Computed values

* aluminum phosphate [I-4], (100) surface plane, 5.1 Å film: DFT (PBEsol) surface energy per unit area 0.61 J m⁻²
* chalcopyrite magnesium silicon arsenide, (110) surface plane, 4.2 Å film: r2SCAN+rVV10 (remark: doubtful: it includes the strain energy of another functional's geometry) surface energy per unit area 0.74 J m⁻²
* PdCoO₂ delafossite, (11-20) surface plane, 8.6 Å film: RPBE (remark: doubtful: it includes the strain energy of another functional's geometry) surface energy per unit area 1.30 J m⁻²
* BaCeO₂F₂ [R3m], (11-20) surface plane, 4.1 Å film: r2SCAN meta-GGA (remark: doubtful: it includes the strain energy of another functional's geometry) surface energy per unit area 0.50 J m⁻²
* TiNbRu2 [Fm-3m], (110) surface, 8.7 Å film: optB88-vdW (remark: doubtful: it includes the strain energy of another functional's geometry) surface energy per unit area 2.30 J m⁻²
* CeFeSi [P4/nmm], (100) surface plane, 10.0 Å film: CHGNet 0.3.0 (machine-learned potential) surface energy per unit area 0.86 J m⁻²
* rock-salt yttrium nitride, (001) surface plane, 17.2 Å film: PW91 (remark: doubtful: it includes the strain energy of another functional's geometry) surface energy per unit area 0.99 J m⁻²
* ordered Ga₀.₂Al₀.₈Sb [R3m], (11-20) surface plane, 4.4 Å film: DFT (PBE) surface energy per unit area 0.43 J m⁻²
* HfPtSi₂ [Pmn2₁], (010) surface plane, 11.5 Å film: DFT (PBE) surface energy per unit area 1.71 J m⁻²
* Fe₃Co₂Ni [Cmmm], (100) surface plane, 5.8 Å film: EAM (force field) surface energy per unit area 1.70 J m⁻²
* GaAlSb2 [R3m], (11-20) surface, 4.4 Å film: PET-OMat-S+D3(BJ) (machine-learned potential) surface energy per unit area 0.62 J m⁻²
* ordered AlP₀.₅Sb₀.₅ [R3m], (11-20) surface plane, 4.1 Å film: rSCAN (remark: doubtful: it includes the strain energy of another functional's geometry) surface energy per unit area 0.54 J m⁻²
* zinc-blende TlBi, (110) surface plane, 9.9 Å film: DFT (PBE) surface energy per unit area 0.17 J m⁻²
* ZrTiN2 [P4/mmm], (110) surface, 4.4 Å film: DFT (PBE) (remark: doubtful: it includes the strain energy of another functional's geometry) surface energy per unit area 1.23 J m⁻²
* TlSbPBr [R3m], (11-20) surface, 6.0 Å film: DFT (PBE) surface energy per unit area 0.20 J m⁻²
* Ni₂Cu₅ [R-3m], (11-20) surface plane, 6.3 Å film: DFT (PBE) surface energy per unit area 1.79 J m⁻²
* Cu [Fm-3m], (111) surface, 10.3 Å film: PBEsol+D3(BJ) (remark: doubtful: it includes the strain energy of another functional's geometry) surface energy per unit area 2.60 J m⁻² [measured: Cu (Fm-3m): mean surface energy = 1.72 J/m² (polycrystal)]
* B2 CoFe, (110) surface plane, 11.9 Å film: SevenNet-0 (machine-learned potential) surface energy per unit area 1.99 J m⁻²
* beta-silicon nitride, (0001) surface plane, 7.3 Å film: PET-MAD-S 1.6 (machine-learned potential) surface energy per unit area 3.00 J m⁻² [measured: Si3N4 (phase not stated): mean surface energy = 1.8 J/m² (powder, clean, not oxidised)]
* rock-salt barium selenide, (001) surface plane, 16.4 Å film: LDA (VWN) (remark: doubtful: it includes the strain energy of another functional's geometry) surface energy per unit area 0.40 J m⁻²
* AgCuAl₃ [P3m1], (11-20) surface plane, 8.4 Å film: DFT-LDA (remark: doubtful: it includes the strain energy of another functional's geometry) surface energy per unit area 1.08 J m⁻²
* ordered In₀.₅Al₀.₅P₀.₅As₀.₅ [R3m], (11-20) surface plane, 8.2 Å film: r2SCAN meta-GGA (remark: doubtful: it includes the strain energy of another functional's geometry) surface energy per unit area 0.71 J m⁻²
* NaO2 [Pnnm], (010) surface, 13.9 Å film: r2SCAN meta-GGA (remark: doubtful: it includes the strain energy of another functional's geometry) surface energy per unit area 0.41 J m⁻²
* ordered Sc₀.₈Al₀.₂N [Immm], (010) surface plane, 8.9 Å film: DFT (PBEsol) surface energy per unit area 1.24 J m⁻²
* strontium hydride [Fm-3m], (311) surface plane, 10.6 Å film: PBE+D4 surface energy per unit area 0.92 J m⁻²
* ordered InP₀.₆Sb₀.₄ [I-4m2], (100) surface plane, 4.3 Å film: r2SCAN meta-GGA (remark: doubtful: it includes the strain energy of another functional's geometry) surface energy per unit area 0.46 J m⁻²
* Cu6Zn [C2/m], (100) surface, 5.1 Å film: DFT (PBEsol) surface energy per unit area 1.85 J m⁻²
* ordered Ba₀.₂Sr₀.₈O [Immm], (010) surface plane, 5.2 Å film: MACE-MPA-0+D3(BJ) (machine-learned potential) surface energy per unit area 0.64 J m⁻²
* PbSnSe2 [R-3m], (11-20) surface, 8.7 Å film: DFT (PBE) surface energy per unit area 0.20 J m⁻²
* In2Al3Sb5 [R3m], (11-20) surface, 6.8 Å film: DFT (PBE) surface energy per unit area 0.46 J m⁻²
* Ni2GeSi [Pmn21], (100) surface, 10.2 Å film: optB88-vdW (remark: doubtful: it includes the strain energy of another functional's geometry) surface energy per unit area 1.79 J m⁻²
* ordered TaAs₀.₅P₀.₅ [Imm2], (010) surface plane, 6.8 Å film: DFT (PBEsol) (remark: doubtful: it includes the strain energy of another functional's geometry) surface energy per unit area 2.72 J m⁻²